r2SCAN run on Fe7Ga5Al19 (R-3), (10-10) surface, no spin (remark: perhaps lowered by a distortion) finished: surface energy = 1.6 J/m2
r2SCAN run on tetragonal Mo2B (112) surface (I4/mcm) finished: surface energy = 3.2 J/m2
r2SCAN+rVV10 run on trigonal BiAl2InSb2 (01-14) surface (P3m1) finished: surface energy = 0.6 J/m2
r2SCAN+rVV10 run on Cs4Te2Se3S (Pm), (100) surface finished: surface energy = 0.3 J/m2
r2SCAN run on Li2BaW2O8 (C2/c), (10-1) surface finished: surface energy = 0.4 J/m2
r2SCAN run on tetragonal BeSiP2 (112) surface (P-4m2) finished: surface energy = 1.2 J/m2
r2SCAN+rVV10 run on Bi5Te4 (P-3m1), (0001) surface finished: surface energy = 0.2 J/m2
r2SCAN run on tetragonal Mo3TiN (001) surface (P4/nmm) finished: surface energy = 1.7 J/m2
r2SCAN+rVV10 run on rhombohedral Mg4Se3S (10-14) surface (R3m) (remark: may be polar) finished: surface energy = 1.1 J/m2
r2SCAN+rVV10 run on La2O2Te (I4/mmm), (001) surface finished: surface energy = 0.9 J/m2
r2SCAN run on hexagonal SiB (21-30) surface (P6_3/mmc) (remark: perhaps lowered by a distortion) finished: surface energy = 0.1 J/m2
r2SCAN+rVV10 run on zinc-blende GaAs (F-43m), (331) surface (remark: may be polar) finished: surface energy = 1.1 J/m2; vs measured: GaAs (F-43m): surface energy 0.76 J/m² ((110) face, fracture surface energy)
PBEsol run on rhombohedral V3C2H (01-18) surface (R-3m) finished: surface energy = 2.1 J/m2
r2SCAN run on rhombohedral InMg3AsSe3 (11-23) surface (R3m) finished: surface energy = 0.7 J/m2
r2SCAN run on trigonal Nb3HfC4 (01-11) surface (P-3m1) finished: surface energy = 2.5 J/m2
r2SCAN run on cubic Sc2MgO4 (210) surface (Fd-3m) finished: surface energy = 1.6 J/m2